cubic iridium (Fm-3m), (111) cleavage through a layer of interstitial B, 3.91 B per nm² or 1 per 4 primitive cells of the plane, neutral cell, cut between atomic planes 2.22 Å apart / PBEsol on rescaled r²SCAN geometries (remark: not checked against measurements) / relaxed ΔW_sep per B atom (bulk-to-surface E_seg, negative if embrittling): -1.20 eV / relative change in relaxed cleavage energy compared with the pristine crystal: -14.2 % / ideal work of separation to form two relaxed surfaces: 4.57 J/m2